rev-vdW-DF2 predicts that the band of the rock of CH3 bonded to C (the 3rd highest in wavenumber of 4 such; 2 modes per cell) at the reacting site before the step ZnEt* → Zn* + Et* (earlier: ZnEt2 dissociates at its bond to Et) on bare Ru(0001) (1.0 nm² cell) (remark: not checked against measurements) has an infrared intensity per cell for polarization perpendicular to the surface of 0.0 km/mol. PBEsol gives the band of the antisymmetric N-H stretch of NH2 bonded to Si (the lower in wavenumber of 2 such; one mode per cell) at the reacting site before the step N-H* + HfCl4 → N-HfCl3* + HCl on a-Si3N4 with 4.3 NH2 sites/nm² and 4.3 NH sites/nm² (slab model with a cell area of 1.2 nm²) (remark: not checked against measurements; one small patch, and a learned potential made the glass; rough, from few k-points) an IR band intensity per simulation cell (sum over both field directions parallel to the surface) of 12 km/mol. r2SCAN+rVV10 gives the band of the Al-N stretch of NH bonded to Al and Hf (one mode per cell) at the reacting site after the step N-H* + Hf(NMe2)4 → N-Hf(NMe2)3* + HNMe2 on AlN(10-10) with NH2 and H coadsorbed one per site on all first-layer Al and N atoms respectively (slab model with a cell area of 0.9 nm²) (remark: not checked against measurements; noisy force constants; the product may have lower forms) an infrared intensity per cell for polarization perpendicular to the surface of 51 km/mol. r2SCAN+rVV10 gives the band of the antisymmetric deformation of CH3 bonded to Si (6 modes per cell) at the reacting site before the step O-SiMe3* + BCl3 → O-BCl2* + SiMe3Cl (earlier: SiMe3(NMe2) binds at O-H and loses NMe2 as HNMe2) on α-cristobalite SiO2(101) surface with 4.9 single silanol groups per nm² (slab model with a cell area of 1.6 nm²) (remark: not checked against measurements) an infrared intensity per cell for polarization perpendicular to the surface of 9.9 km/mol.